Simulation summary

We ran PET-OMat-S (machine-learned potential) on a cubic Al1 Mo1 Ti2(110) slab (Fm-3m) (8.9-Å-thick slab) and found that its specific surface energy is 1.99 J/m2.
We ran MACE-MPA-0 (machine-learned potential) on a neutral vacant hafnium site (Va_{Hf}) (site 1 of 2) in D024 HfPd3 (P63/mmc) (Hf-rich environment, 32 atoms per supercell) and found that its defect formation energy is 4.07 eV.
We ran HSE06@PBE on the (001) surface of rock-salt CaSe (Fm-3m) (11.8 Å film) and found that its calculated min. direct gap is 3.260 eV. Experimentally, bulk CaSe (NaCl type, Fm-3m) has a smallest direct gap of 4.9 eV (single crystal, 2 K, direct gap at X point).
When silver substituting for platinum (Ag_{Pt}) (next to 2 Li and 10 Pt) in cubic Li1 Pt7 (Fm-3m) (site fraction 1/28) is calculated with PBE, the density of states N(E) averaged over approximately EF ± 0.4 eV is 1.010 states/eV per atom.